[PET-OMAD-S (machine-learned potential)] rhombohedral Mg2Sn5S5Se2 (R3m) (remark: without LO-TO splitting): top zone-centre optical mode = 302 cm-1
[MACE-MPA-0 (machine-learned potential)] orthorhombic Ir5Al6 (Immm) (remark: without LO-TO splitting): top zone-centre optical mode = 361 cm-1
[PET-OMat-S (machine-learned potential)] tetragonal NbIrGa5 (P4/mmm) (remark: without LO-TO splitting): top zone-centre optical mode = 237 cm-1
[PET-OMat-S (machine-learned potential)] tetragonal Sr2FeMoO6 (P4/mmm) (remark: without LO-TO splitting): top zone-centre optical mode = 761 cm-1
[PET-OMat-S (machine-learned potential)] rhombohedral In3GaBN5 (R3m) (remark: without LO-TO splitting): top zone-centre optical mode = 1114 cm-1
[hybrid DFT (HSE06)] hexagonal Eu2Zn2GeSn (P-6m2) (remark: doubtful: it relaxed to a cell whose proportions differ from the given one's by over 8%; without LO-TO splitting): top zone-centre optical mode = 215 cm-1
[MEAM (force field)] monoclinic Mn5Fe (Cm) (remark: without LO-TO splitting): top zone-centre optical mode = 238 cm-1
[PET-OMat-S (machine-learned potential)] Al3CoNi (P3m1) (remark: without LO-TO splitting): top zone-centre optical mode = 373 cm-1
[DFT (PBEsol)] cubic Be3HgS4 (P-43m) (remark: without LO-TO splitting): top zone-centre optical mode = 555 cm-1
[MACE-MPA-0 (machine-learned potential)] Ba3Lu2Se6 (I4/mmm) (remark: without LO-TO splitting): top zone-centre optical mode = 221 cm-1
[DFT (PBEsol)] orthorhombic AgGaTeS (I2_12_12_1) (remark: without LO-TO splitting): top zone-centre optical mode = 312 cm-1
[MACE-MPA-0 (machine-learned potential)] hexagonal Sc3Sb2Bi (P6_3/mmc) (remark: without LO-TO splitting): top zone-centre optical mode = 226 cm-1